Calculated properties

## orthorhombic CoAlGe [Pnma]
PBEsol+DMFT at 600 K with a fixed double counting, paramagnetic results
paramagnet's gap by DMFT: 0.0 eV
mass enhancement by DMFT: 1.24
electronic heat capacity coefficient γ by DMFT, per formula unit: 5.8 mJ/(mol K²)
largest instantaneous local moment along one axis by DMFT: 1.33 μB
paramagnet's largest lasting local moment along one axis by DMFT: 0.12 μB

## tetragonal MnCo₅Ga₄ [P4/mmm]
PBEsol+DMFT at 600 K with a fixed double counting, paramagnetic results
paramagnet's gap by DMFT: 0.0 eV
largest instantaneous local moment along one axis by DMFT: 3.62 μB
paramagnet's largest lasting local moment along one axis by DMFT: 3.44 μB

## orthorhombic Fe₅Co₆Si [Immm], u: 5.6, j: 0.1, double counting: fixed, bands: pbesol, kelvin: 600
PBEsol+DMFT at 600 K with U = 5.6 eV, J = 0.1 eV and a fixed double counting, paramagnetic results
paramagnet's gap by DMFT: 0.0 eV
mass enhancement by DMFT: 1.60
electronic heat capacity coefficient γ by DMFT, per formula unit: 176.9 mJ/(mol K²)
paramagnet's largest lasting local moment along one axis by DMFT: 0.54 μB
largest instantaneous local moment along one axis by DMFT: 1.59 μB

## Mn6Ni16P7 [Fm-3m]
PBEsol+DMFT at 600 K with a fixed double counting, paramagnetic results
paramagnet's gap by DMFT: 0.0 eV
largest instantaneous local moment along one axis by DMFT: 3.78 μB
paramagnet's largest lasting local moment along one axis by DMFT: 3.65 μB